Simulation summary

Ba3AlN3 (P63/m) by r2SCAN -> volume per atom 23.2 A^3/atom
AlNbO4 (F-43m) by BEEF-vdW (remark: without LO-TO splitting) -> ω_max(Γ) 1011 cm-1
Co₂RhAl₃ (#65), same cell size and shape as Ru₂RhAl₃ by HSE06 -> frequency of the lowest Γ-point optical mode (negative values denote imaginary frequencies) 148.5 cm-1
La₂NiAg (#123) by SevenNet-0 (machine-learned potential) -> frequency of the lowest Γ-point optical mode (negative values denote imaginary frequencies) 14.39 cm-1
NbNiSi (Imma) by PBEsol (remark: without LO-TO splitting) -> ω_max(Γ) 497 cm-1
InGaAl2N4 (I-4), +1.5% biaxial strain in the (001) plane by PBEsol (remark: without LO-TO splitting) -> ω_max(Γ) 697 cm-1
TaNb2Ga (P4/mmm) by PET-OMAD-S (machine-learned potential) -> volume per atom 16.9 A^3/atom
YWN₃ (#6) by LDA -> effective mass of electrons 0.35 m_e